When FeCO3 (R-3c) is measured, the bulk modulus is 117 GPa. siderite (FeCO3) [R-3c] was studied in DFT (PBEsol), where its K$_{0}$ equals 122 GPa.
Within BEEF-vdW, Ni3Si [Pm-3m] is found to have a K$_{0}$ of 203 GPa.